Simulation summary

* In2Ni (I4/mcm), (101)-oriented surface, 10.5 Å film: DFT (r2SCAN) (remark: doubtful) DOS within ~0.2 eV of EF 0.574 states/eV per atom